AlSiO3 in P-31m, at 600 K
functional: r²SCAN
phonon frequency at 50% of cumulative κ<sub>lat</sub> (grain size 100 nm): 175 cm⁻¹
phonon frequency at 90% of cumulative κ<sub>lat</sub> (grain size 100 nm): 413 cm⁻¹

BaMn2(P2O7)2 in P-1
functional: r2SCAN+U
Ba a-axis RMS displacement at 298 K: 0.115 Å
b-axis RMS displacement of Ba at 298 K: 0.085 Å
rms thermal displacement of Ba atoms parallel to c at 298 K: 0.128 Å
Mn a-axis RMS displacement at 298 K: 0.066 Å
b-axis RMS displacement of Mn at 298 K: 0.063 Å
rms thermal displacement of Mn atoms parallel to c at 298 K: 0.085 Å

trigonal RhSeF in P3m1, valence-band holes
functional: r2SCAN with spin–orbit coupling
remark: The undoped crystal's own electrons and holes change the coefficient by 10 μV/K or more up to 10¹⁸ per cm³ at 900 K, and the second set's often at heavier doping and lower temperature too. Those values hang on the gap, and on giving electrons and holes the same relaxation time. r2SCAN usually makes a gap too narrow. HSE06 gives these bands a gap of 1.67 eV
Seebeck coefficient S at T = 600 K and doping concentration 1e+18 cm⁻³: 582 μV K⁻¹
Seebeck coefficient S at T = 600 K and doping concentration 1e+19 cm⁻³: 385 μV K⁻¹
Seebeck coefficient S at T = 600 K and doping concentration 1e+20 cm⁻³: 198 μV K⁻¹
Seebeck coefficient S at T = 600 K and doping concentration 1e+21 cm⁻³: 75 μV K⁻¹

MgCuAl2 in Cmcm
functional: r²SCAN
Al a-axis RMS displacement at 298 K: 0.087 Å
b-axis RMS displacement of Al at 298 K: 0.089 Å
rms thermal displacement of Al atoms parallel to c at 298 K: 0.079 Å

TlTbP2Se6 in P21
functional: r2SCAN+rVV10 and r2SCAN
phonon frequency ω of the mode with the highest Raman intensity: 222 cm⁻¹
% of total integrated Raman intensity in the dominant peak: 36
scattering efficiency per unit path length and solid angle of the strongest Raman peak: 6200 ×10⁻⁹ per cm per sr
Raman efficiency (total): 17000 ×10⁻⁹ per cm per sr
directionally averaged high-frequency permittivity: 7.51

Zn5Te4S in Imm2, electrons
functional: HSE06 with spin–orbit coupling
Seebeck coefficient S at T = 300 K and doping concentration 1e+18 cm⁻³: -254 μV K⁻¹
Seebeck coefficient S at T = 300 K and doping concentration 1e+19 cm⁻³: -95 μV K⁻¹
Seebeck coefficient S at T = 300 K and doping concentration 1e+20 cm⁻³: -26 μV K⁻¹

orthorhombic RbPd<sub>2</sub>F<sub>5</sub> in Imma
functional: r²SCAN
average self-force constant of Rb: 27 N/m
average self-force constant of Pd: 306 N/m
average self-force constant of F: 114 N/m

tetragonal SrRuO<sub>4</sub> in I4<sub>1</sub>/a
functional: PBEsol+U
remark: without LO-TO splitting
maximum zone-center phonon frequency (no LO-TO splitting): 833 cm⁻¹

rhombohedral CaC<sub>2</sub>O<sub>2</sub>N<sub>2</sub> in R3c
functional: r²SCAN
mean linear CTE at 300 K: 13.6 10⁻⁶/K
coefficient of thermal expansion at 300 K in the full quasiharmonic approximation: 15.2 10⁻⁶/K
average Gruneisen parameter at 300 K: 1.22
thermal pressure coefficient at 300 K: 2.5 MPa/K
zero-point volume expansion: 0.97 % of volume
average atomic volume at 300 K: 11.18 Å³/atom

triclinic Ge<sub>8</sub>Se<sub>7</sub>S in P-1, electron transport
functional: r2SCAN with spin–orbit coupling
remark: The undoped crystal's own electrons and holes change the coefficient by 10 μV/K or more up to 10¹⁸ per cm³ at 900 K, and the second set's often at heavier doping and lower temperature too. Those values hang on the gap, and on giving electrons and holes the same relaxation time. r2SCAN usually makes a gap too narrow. HSE06 gives these bands a gap of 1.39 eV
largest ratio of power factor to scattering time at 300 K: 23 ×10¹⁰ W/(m K² s)
largest ratio of power factor to scattering time at 600 K: 45 ×10¹⁰ W/(m K² s)
largest ratio of power factor to scattering time at 900 K: 60 ×10¹⁰ W/(m K² s)

rhombohedral SrIn<sub>2</sub>P<sub>2</sub> in R-3m, valence-band holes
functional: HSE06 with spin–orbit coupling
largest ratio of power factor to scattering time at 300 K: 3.2 ×10¹⁰ W/(m K² s)
largest ratio of power factor to scattering time at 600 K: 8.3 ×10¹⁰ W/(m K² s)
largest ratio of power factor to scattering time at 900 K: 15 ×10¹⁰ W/(m K² s)

cubic Cu<sub>2</sub>MnTe<sub>2</sub> in F-43m
functional: r²SCAN
average self-force constant of Cu: 63 N/m
average self-force constant of Mn: 56 N/m
average self-force constant of Te: 114 N/m

tetragonal SrMnPF in P4/nmm, at 300 K
functional: r²SCAN
cubic anharmonic force as a percentage of the harmonic force at classical thermal displacements: 20
four-phonon share of heat-carrying phonon scattering in per cent: 7
wave-like tunneling share of κ<sub>L</sub> in percent: 2

orthorhombic HgSO<sub>4</sub> in Pmn2<sub>1</sub>
functional: r²SCAN
vibrational free energy at 50 K: 82 meV atom⁻¹
vibrational free energy at 100 K: 79 meV atom⁻¹
vibrational free energy at 200 K: 65 meV atom⁻¹
vibrational free energy at 298 K: 44 meV atom⁻¹
vibrational free energy at 600 K: -52 meV atom⁻¹
vibrational free energy at 1000 K: -231 meV atom⁻¹

monoclinic FeI<sub>2</sub> in C2/m, at 300 K
functional: r2SCAN+U+rVV10
phonon frequency at 50% of cumulative κ<sub>lat</sub> (grain size 100 nm): 47 cm⁻¹
phonon frequency at 90% of cumulative κ<sub>lat</sub> (grain size 100 nm): 84 cm⁻¹

tetragonal In<sub>2</sub>GeS in I-42d, valence-band holes
functional: r2SCAN with spin–orbit coupling
remark: The undoped crystal's own electrons and holes change the coefficient by 10 μV/K or more up to 10¹⁹ per cm³ at 600 K and up to 10²⁰ at 900 K, and the second set's often at heavier doping and lower temperature too. Those values, of which some even have their sign reversed, hang on the gap, and on giving electrons and holes the same relaxation time. r2SCAN usually makes a gap too narrow. HSE06 gives these bands a gap of 0.70 eV
Seebeck coefficient S at T = 600 K and doping concentration 1e+18 cm⁻³: -13 μV K⁻¹
Seebeck coefficient S at T = 600 K and doping concentration 1e+19 cm⁻³: 511 μV K⁻¹
Seebeck coefficient S at T = 600 K and doping concentration 1e+20 cm⁻³: 344 μV K⁻¹
Seebeck coefficient S at T = 600 K and doping concentration 1e+21 cm⁻³: 161 μV K⁻¹

K3Sc3SnS8 in R-3m
functional: r²SCAN
remark: without LO-TO splitting
maximum zone-center phonon frequency (no LO-TO splitting): 342 cm⁻¹

trigonal CaMg<sub>2</sub>N<sub>2</sub> in P-3m1, at 300 K
functional: r²SCAN
lattice thermal conductivity (k<sub>L</sub>): 15 W/mK
lattice thermal conductivity without isotope scattering: 16 W/mK
lattice thermal conductivity at a grain size of 100 nm: 10 W/mK
lattice thermal diffusivity α<sub>L</sub>: 6.1 mm²/s
isochoric heat capacity per unit volume: 2.48 MJ/(m³ K)
heat-capacity-weighted anharmonic linewidth-to-frequency ratio in percent: 1.6

K2CaMgSb2 in P-4m2, at 600 K
functional: r2SCAN+rVV10
κ<sub>L</sub> ∥ a (within one 100 nm grain): 1.0 W/mK
intragrain lattice thermal conductivity along b for a grain size of 100 nm: 1.0 W/mK
κ<sub>L</sub> ∥ c (within one 100 nm grain): 0.49 W/mK

monoclinic Sr<sub>6</sub>TiRu<sub>2</sub>O<sub>12</sub> in C2/m
functional: r²SCAN
enthalpy of formation: -2.7 eV atom⁻¹

tetragonal BeCdGe<sub>2</sub>As<sub>4</sub> in I-4
functional: r²SCAN
hole Fröhlich polaron binding energy: 3 meV
Fröhlich polaron binding energy E<sub>p</sub> (electron): 3 meV

monoclinic K(HF)(H<sub>2</sub>PO<sub>4</sub>) in P2<sub>1</sub>/c, electron transport
functional: r2SCAN with spin–orbit coupling
largest ratio of power factor to scattering time at 300 K: 2.9 ×10¹⁰ W/(m K² s)
largest ratio of power factor to scattering time at 600 K: 8.7 ×10¹⁰ W/(m K² s)
largest ratio of power factor to scattering time at 900 K: 15 ×10¹⁰ W/(m K² s)

trigonal SrV<sub>2</sub>F<sub>6</sub> in P-31m
functional: r2SCAN+U
rms vibrational amplitude of strontium along a single axis at T = 0 K: 0.042 Å
rms vibrational amplitude of vanadium along a single axis at T = 0 K: 0.045 Å
rms vibrational amplitude of fluorine along a single axis at T = 0 K: 0.068 Å

tetragonal NaCuTe in P4/nmm, electron transport
functional: HSE06 with spin–orbit coupling
maximum PF/τ at 300 K with a Seebeck coefficient of at least 100 μV/K in magnitude: 1.5 ×10¹⁰ W/(m K² s)
maximum PF/τ at 600 K with a Seebeck coefficient of at least 100 μV/K in magnitude: 4.3 ×10¹⁰ W/(m K² s)

BaWO4 in P21/c
functional: r²SCAN
Ba phonon band center: 99 cm⁻¹
W phonon band center: 195 cm⁻¹
O phonon band center: 450 cm⁻¹

cubic Cd<sub>4</sub>TeSe<sub>3</sub> in P-43m
functional: r2SCAN and r2SCAN+rVV10
remark: signs depend on the cell's orientation
electronic contribution to the Pockels coefficient r<sub>41</sub>: 3.53 pm/V

orthorhombic CaNb<sub>2</sub>O<sub>6</sub> in Pbam, electron transport
functional: r2SCAN with spin–orbit coupling
Seebeck coefficient S at T = 900 K and doping concentration 1e+18 cm⁻³: -648 μV K⁻¹
Seebeck coefficient S at T = 900 K and doping concentration 1e+19 cm⁻³: -450 μV K⁻¹
Seebeck coefficient S at T = 900 K and doping concentration 1e+20 cm⁻³: -257 μV K⁻¹
Seebeck coefficient S at T = 900 K and doping concentration 1e+21 cm⁻³: -96 μV K⁻¹

orthorhombic LaBS<sub>3</sub> in Pna2<sub>1</sub>
functional: r²SCAN
phonon frequency ω of the mode with the highest Raman intensity: 162 cm⁻¹
% of total integrated Raman intensity in the dominant peak: 13
scattering efficiency per unit path length and solid angle of the strongest Raman peak: 180 ×10⁻⁹ per cm per sr
Raman efficiency (total): 1400 ×10⁻⁹ per cm per sr
directionally averaged high-frequency permittivity: 5.92

Mg2SnGeP4 in I-4, electrons
functional: r2SCAN with spin–orbit coupling
Seebeck coefficient S at T = 300 K and doping concentration 1e+18 cm⁻³: -551 μV K⁻¹
Seebeck coefficient S at T = 300 K and doping concentration 1e+19 cm⁻³: -354 μV K⁻¹
Seebeck coefficient S at T = 300 K and doping concentration 1e+20 cm⁻³: -173 μV K⁻¹
Seebeck coefficient S at T = 300 K and doping concentration 1e+21 cm⁻³: -60 μV K⁻¹

monoclinic K<sub>3</sub>BAs<sub>2</sub> in C2/c
functional: r2SCAN with spin–orbit coupling
intrinsic carrier concentration at 900 K: 2.7e+15 cm^-3

tetragonal ZnAu<sub>2</sub>GeTe<sub>4</sub> in I-42m
functional: r2SCAN+rVV10
remark: has imaginary modes; may be too low, without LO-TO splitting
highest lattice vibrational frequency: 216 cm⁻¹

Ni2P2Se3S3 in P1, at 300 K
functional: r2SCAN+rVV10
phonon frequency at 50% of cumulative κ<sub>lat</sub> (grain size 100 nm): 57 cm⁻¹
phonon frequency at 90% of cumulative κ<sub>lat</sub> (grain size 100 nm): 90 cm⁻¹